Computed values

## HfZrO4 (space group Pc), Mg_Hf, polar orthorhombic phase, Hf and Zr in alternate (001) planes, charge -1, spin 1/2, about C1 symmetry, nucleus: Zr with 7 O at 2.01 to 2.28 Å, 2.28 Å from the atom with the most spin
PBEsol on HSE06 geometries results
e²qQ/h (⁹¹Zr): -30.7 MHz
atomic spin population (Voronoi partitioning): -0.009 electrons